1. VMo4 (space group Fmmm): PET-OMAD-S (machine-learned potential) lowest optical phonon at the zone centre (negative if imaginary) 88.84 cm⁻¹
2. BiAsSe4 (space group I41/a): SevenNet-l3i5 (machine-learned potential) (remark: without LO-TO splitting) highest zone-center phonon frequency 205 cm-1
3. Ni6TlAlN2 (space group P4/mmm), +2.25% (001) biaxial strain: PBE volume 12 Å³/atom
4. BeS2 (space group Cccm), +3% biaxial strain in the (001) plane: PBEsol lowest optical phonon at the zone centre (negative if imaginary) 130.3 cm⁻¹